First-principles data

r2SCAN predicts that a P(Si) center in sinoite (disilicon dinitride oxide) (remark: this charge state isn't settled) has a Bader charge of the P atom (defect charge -5) of -0.61 e.
r2SCAN+rVV10 gives a P(Mg) center in CdMg3Te4 (P-43m) (chemically ordered alloy) a Bader charge of the P atom (defect charge +2) of 0.01 e, a Bader charge of the P atom (defect charge +1) of 0.12 e, a Bader charge of the P atom (defect charge 0) of 0.02 e, a Bader charge of the P atom (defect charge -1) of -0.39 e and a Bader charge of the P atom (defect charge -2) of -0.88 e.